Calculated properties

crystal; space group; system; theory; remark; result
HZO; Pc; Mn_Hf center, polar orthorhombic phase, Hf and Zr in alternate (001) planes, charge -1, spin 2, about C1 symmetry, nucleus: O with 1 Mn at 1.97 Å, 1 Hf at 2.07 Å and 1 Zr at 2.20 Å, 1.97 Å from the atom with the most spin; DD-PBE0 on HSE06 geometries; -; "isotropic ¹⁷O hyperfine coupling a -0.09 MHz; axial ¹⁷O hyperfine coupling b (A∥ = a + 2b) 1.94 MHz; net spin on the atom (in its Voronoi cell) -0.007 electrons"
β-Ga2O3; C2/m; vacancy of O next to a vacancy of O, charge +1, spin 1/2, on the O site with 3 Ga at a mean 1.91 Å and the O site with 3 Ga at a mean 1.87 Å, about C1 symmetry, nucleus: O with 3 Ga at 1.85 to 1.95 Å, 1.9 Å from the atom with the most spin; HSE06; this charge is never the stable one; "isotropic ¹⁷O hyperfine coupling a -22.8 MHz; axial ¹⁷O hyperfine coupling b (A∥ = a + 2b) -6.11 MHz; quadrupole coupling eQVzz/h of ¹⁷O 6.88 MHz; field-gradient asymmetry η 0.12; net spin on the atom (in its Voronoi cell) 0.038 electrons; net s spin on the atom (in its PAW sphere) 0.003 electrons"
tetragonal strontium titanate; -; Ag_Ti center, charge 0, spin 1/2, about C1 symmetry, nucleus: O with 1 Ti at 1.96 Å, 1 Ag at 1.99 Å and 3 Sr at 2.62 to 2.82 Å, 1.99 Å from the atom with the most spin; PBEsol on HSE06 geometries; "this charge is never the stable one; some of the distortion may be the host's own"; "isotropic ¹⁷O hyperfine coupling a -13.6 MHz; axial ¹⁷O hyperfine coupling b (A∥ = a + 2b) -5.86 MHz; quadrupole coupling eQVzz/h of ¹⁷O -7.10 MHz; net spin on the atom (in its Voronoi cell) 0.034 electrons"
cubic yttrium oxide; -; Ge_Y–Ge_Y pair, charge +1, spin 1/2, on the Y site with 6 O at a mean 2.28 Å and the Y site with 6 O at a mean 2.28 Å, about C1 symmetry, nucleus: O with 1 Ge at 1.89 Å and 3 Y at 2.37 to 2.47 Å, 1.89 Å from the atom with the most spin; HSE06; this charge is never the stable one; "isotropic ¹⁷O hyperfine coupling a -63.6 MHz; axial ¹⁷O hyperfine coupling b (A∥ = a + 2b) -16.7 MHz; quadrupole coupling eQVzz/h of ¹⁷O -5.04 MHz; field-gradient asymmetry η 0.32; net spin on the atom (in its Voronoi cell) 0.105 electrons; net s spin on the atom (in its PAW sphere) 0.008 electrons"
ferroelectric orthorhombic hafnium oxide; -; Si_Hf–Mg_Hf pair, charge -3, spin 1/2, about C1 symmetry, nucleus: O with 1 Si at 1.67 Å, 1 Mg at 2.11 Å and 1 Hf at 2.14 Å, 1.67 Å from the atom with the most spin; DD-PBE0 on HSE06 geometries; the electron may be partly the host's own; "isotropic ¹⁷O hyperfine coupling a -42.7 MHz; axial ¹⁷O hyperfine coupling b (A∥ = a + 2b) -10.0 MHz; net spin on the atom (in its Voronoi cell) 0.057 electrons"
baddeleyite (zirconia); -; Ta_Zr–Hf_Zr pair, charge 0, spin 1/2, about C1 symmetry, nucleus: O with 1 Ta at 2.04 Å and 2 Zr at 2.05 to 2.18 Å, 2.04 Å from the atom with the most spin; HSE06; -; "isotropic ¹⁷O hyperfine coupling a 3.29 MHz; axial ¹⁷O hyperfine coupling b (A∥ = a + 2b) -2.49 MHz; quadrupole coupling eQVzz/h of ¹⁷O -1.38 MHz; field-gradient asymmetry η 0.71; net spin on the atom (in its Voronoi cell) 0.028 electrons"
hafnon (hafnium silicate); -; Fe_Hf center, charge 0, spin 3, about C1 symmetry, nucleus: O with 1 Si at 1.63 Å, 1 Fe at 1.99 Å and 1 Hf at 2.23 Å, 1.99 Å from the atom with the most spin, mean of 2 alike; DD-PBE0 on HSE06 geometries; the ground state is unsure; "isotropic ¹⁷O hyperfine coupling a -12.4 MHz; axial ¹⁷O hyperfine coupling b (A∥ = a + 2b) -1.83 MHz; net spin on the atom (in its Voronoi cell) 0.088 electrons"
B1 magnesium oxide; -; Ti_Mg–Al_Mg pair, charge 0, spin 3/2, about C2v symmetry, nucleus: O with 1 Al at 1.91 Å, 4 Mg at 2.02 to 2.33 Å and 1 Ti at 2.23 Å, 2.23 Å from the atom with the most spin, mean of 2 alike; HSE06; -; "isotropic ¹⁷O hyperfine coupling a -5.02 MHz; axial ¹⁷O hyperfine coupling b (A∥ = a + 2b) 0.99 MHz; quadrupole coupling eQVzz/h of ¹⁷O -1.69 MHz; field-gradient asymmetry η 0.02; net spin on the atom (in its Voronoi cell) 0.066 electrons; net s spin on the atom (in its PAW sphere) 0.001 electrons"
α-Al2O3; R-3c; Ca on Al's site next to Zr on Al's site, charge -1, spin 1/2, about C3 symmetry, nucleus: O with 4 Al at 1.86 to 1.98 Å, 3.42 Å from the atom with the most spin, mean of 3 alike; r2SCAN on HSE06 geometries; in a test radical the isotropic part was over 25% off the all-electron value; "isotropic ¹⁷O hyperfine coupling a -5.72 MHz; axial ¹⁷O hyperfine coupling b (A∥ = a + 2b) -0.90 MHz"
disilicon dinitride oxide; Cmc2_1; Ni_Si center, charge +1, spin 5/2, about C1 symmetry, nucleus: O with 1 Si at 1.61 Å and 1 Ni at 1.75 Å, 1.75 Å from the atom with the most spin; DD-PBE0 on HSE06 geometries; -; "isotropic ¹⁷O hyperfine coupling a -14.5 MHz; axial ¹⁷O hyperfine coupling b (A∥ = a + 2b) -2.70 MHz; quadrupole coupling eQVzz/h of ¹⁷O -3.56 MHz; net spin on the atom (in its Voronoi cell) 0.231 electrons"
α-quartz germanium dioxide; -; H_i–H_i pair, charge +1, spin 1/2, about C1 symmetry, nucleus: O with 1 H at 0.98 Å and 2 Ge at 1.85 to 1.99 Å, 1.99 Å from the atom with the most spin; DD-PBE0 on HSE06 geometries; this charge is never the stable one; "isotropic ¹⁷O hyperfine coupling a -43.7 MHz; axial ¹⁷O hyperfine coupling b (A∥ = a + 2b) -4.21 MHz; quadrupole coupling eQVzz/h of ¹⁷O 8.58 MHz; net spin on the atom (in its Voronoi cell) 0.026 electrons"
alpha-quartz silica; -; Li_i–Hf_Si pair, charge 0, spin 1/2, about C2 symmetry, nucleus: O with 1 Si at 1.60 Å and 1 Hf at 1.94 Å, 1.94 Å from the atom with the most spin, mean of 2 alike; DD-PBE0 on HSE06 geometries; this charge is never the stable one; "isotropic ¹⁷O hyperfine coupling a -2.63 MHz; axial ¹⁷O hyperfine coupling b (A∥ = a + 2b) -1.08 MHz; quadrupole coupling eQVzz/h of ¹⁷O -2.75 MHz; net spin on the atom (in its Voronoi cell) 0.040 electrons"
wurtzite zinc oxide; P6_3mc; S_O–Li_Zn pair, charge 0, spin 1/2, about Cs symmetry, nucleus: O with 4 Zn at 1.95 to 1.99 Å, 3.34 Å from the atom with the most spin, mean of 2 alike; DD-PBE0 on HSE06 geometries; this charge is never the stable one; "isotropic ¹⁷O hyperfine coupling a -5.76 MHz; axial ¹⁷O hyperfine coupling b (A∥ = a + 2b) -6.62 MHz; quadrupole coupling eQVzz/h of ¹⁷O -0.69 MHz; net spin on the atom (in its Voronoi cell) 0.038 electrons"
InGaZnO4; P2/m; N on O's site next to W on In's site, Ga and Zn ordered in rows, charge +1, spin 1/2, on the In site with 6 O at a mean 2.19 Å and the O site with 1 Ga and 3 In at a mean 2.15 Å, about Cs symmetry, nucleus: O with 1 Ga at 1.96 Å and 3 In at 2.18 to 2.22 Å, 4.09 Å from the atom with the most spin, mean of 2 alike; PBEsol on HSE06 geometries; sensitive to the k-mesh; "isotropic ¹⁷O hyperfine coupling a -18.2 MHz; axial ¹⁷O hyperfine coupling b (A∥ = a + 2b) -1.63 MHz; quadrupole coupling eQVzz/h of ¹⁷O -1.51 MHz; net spin on the atom (in its Voronoi cell) 0.013 electrons"
rutile SnO2; P42/mnm; Re on Sn's site, charge +2, spin 1/2, about D2h symmetry, nucleus: O with 3 Sn at 2.05 to 2.10 Å, 3.78 Å from the atom with the most spin, mean of 4 alike; r2SCAN on HSE06 geometries; in a test radical the isotropic part was over 25% off the all-electron value; "isotropic ¹⁷O hyperfine coupling a -10.3 MHz; axial ¹⁷O hyperfine coupling b (A∥ = a + 2b) -2.03 MHz"
anatase (titanium dioxide); -; Mn_Ti center, charge -2, spin 5/2, about D2d symmetry, nucleus: O with 2 Ti at 1.83 to 1.91 Å and 1 Mn at 2.05 Å, 2.05 Å from the atom with the most spin, mean of 4 alike; HSE06; -; "isotropic ¹⁷O hyperfine coupling a -8.87 MHz; axial ¹⁷O hyperfine coupling b (A∥ = a + 2b) -0.72 MHz; quadrupole coupling eQVzz/h of ¹⁷O -0.68 MHz; field-gradient asymmetry η 0.12; net spin on the atom (in its Voronoi cell) 0.037 electrons; net s spin on the atom (in its PAW sphere) 0.004 electrons"
hexagonal lanthanum oxide; P-3m1; Si_La–Ge_La pair, charge -1, spin 1/2, about C1 symmetry, nucleus: O with 1 Ge at 1.95 Å and 3 La at 2.40 to 2.43 Å, 1.95 Å from the atom with the most spin; PBEsol on HSE06 geometries; this charge is never the stable one; "isotropic ¹⁷O hyperfine coupling a -0.93 MHz; axial ¹⁷O hyperfine coupling b (A∥ = a + 2b) -7.46 MHz; quadrupole coupling eQVzz/h of ¹⁷O -2.92 MHz; net spin on the atom (in its Voronoi cell) 0.060 electrons"